Computed values

When the V_As^0 defect in AsNiZn (F-43m) (24-atom supercell) is calculated with PBEsol+DMFT, the largest long-lived d-shell local moment in the paramagnetic state is 0.063 μ_B and the largest instantaneous d-shell magnetic moment is 0.949 μ_B.

When an atomically thin sheet of Bi2PbPo4 (R-3m) (1-layer) is calculated with SCAN+rVV10 (remark: doubtful: it includes the strain energy of another functional's geometry), the heat of formation is -0.01 eV atom⁻¹.

When the (10-10) facet of MnNiSe2 (P-3m1) (6.3 Å thick layer) is calculated with r²SCAN+rVV10 (remark: doubtful: it includes the strain energy of another functional's geometry), the surface formation energy is 0.63 J m-2.

When the (1 1 0) facet of Co2CrGe Heusler alloy (6.0 Å thick layer) is calculated with WC, the electron work function is 4.48 eV.

When the (1 0 0) facet of InNp2Pt2 (P4/mbm) (11.4 Å thick layer) is calculated with DFT-LDA (remark: doubtful: it includes the strain energy of another functional's geometry), the surface formation energy is 1.81 J m-2.

We ran DFT (PBEsol) on NpO4Se4Th3 (I4mm) and found that its volume per atom is 18.2 Å^3/atom.

We ran r²SCAN+SOC on the (11-20) surface of Hf4GaAsN2 (P-6m2) (4.9 Å film) (remark: doubtful: it includes the strain energy of another functional's geometry) and found that its surface formation energy is 1.78 J m-2.

When the Ga_Ge defect in BaGePtSr (R3m) (on 1 of 7 sublattice sites) is calculated with PET-OMat-S (machine-learned potential), the substitution energy E_sub is 0.13 eV.

We ran DFT (PBEsol) on the (1 0 0) facet of Pd4Pt4Zn (I4/mmm) (8.2 Å thick layer) and found that its density of states N(E) averaged over approximately EF ± 0.2 eV is 1.398 states/eV per atom.

We ran DFT (PBEsol) on the (1 0 1) facet of Cs2Ga3 (I4/mmm) (11.6 Å thick layer) and found that its electron work function is 1.45 eV.

We ran r2SCAN meta-GGA on the (110) surface of PtNi2CuAl2 (P4mm) (8.2 Å film) and found that its density of states N(E) averaged over approximately EF ± 0.2 eV is 0.507 states/eV per atom.

When ReFeP (Pnma) is calculated with PBEsol+DMFT, the largest long-lived d-shell local moment in the paramagnetic state is 0.132 μ_B, the largest instantaneous d-shell magnetic moment is 1.645 μ_B and the effective mass enhancement is 1.209.

We ran r2SCAN meta-GGA on the Si_C defect in C6Mn23 (Fm-3m) (on 1 of 6 sublattice sites) and found that its density of states N(E) averaged over approximately EF ± 0.4 eV is 0.735 states/eV per atom, its spin polarisation near the Fermi level is 3.51 %, its cell spin magnetic moment is 58.91 μ_B and its largest single-site spin moment (m_max) is 3.740 μ_B.

We ran DFT (PBEsol) on the (0 1 0) facet of Ag4Au3 (Immm) (8.2 Å thick layer) and found that its calculated band gap is 0.00 eV.

When BiCu2SbSr2 (C2/m) is calculated with PET-OMat-S (machine-learned potential), the isotropic aggregate VS is 2.126 km/s and the Debye characteristic temperature from elastic data is 232.9 K.

We ran r²SCAN+rVV10 on the V_O^0 defect (site 1 of 3) in MnO6Sr2W (P2_1/c) (40-atom supercell) (remark: not the ground state) and found that its cell spin magnetic moment is 18 μ_B and its largest single-site spin moment (m_max) is 4.234 μ_B.